DFT results

Calculations on a dilute Ni impurity in monoclinic ScHf6N (space group C2/c) with r²SCAN yield a heat of solution of Ni of 0.86 eV, a heat of solution of Ni at saturation of 1.91 eV and a change of volume by one atom of Ni of -10.2 Å³.
With r²SCAN, we obtain for a dilute Ni impurity in orthorhombic MoGe2 a heat of solution of Ni of 1.33 eV, a heat of solution of Ni at saturation of 1.86 eV and a change of volume by one atom of Ni of -1.1 Å³.
Calculations on a dilute Ni impurity in monoclinic Zr2TaC2 (space group C2/c) with r²SCAN yield a heat of solution of Ni of 1.88 eV, a heat of solution of Ni at saturation of 2.57 eV and a change of volume by one atom of Ni of 8.4 Å³.
With r²SCAN, we obtain for a dilute Ni impurity in orthorhombic Ti5Si4 (space group Pnma) a heat of solution of Ni of -0.01 eV, a heat of solution of Ni at saturation of 1.00 eV and a change of volume by one atom of Ni of -7.8 Å³.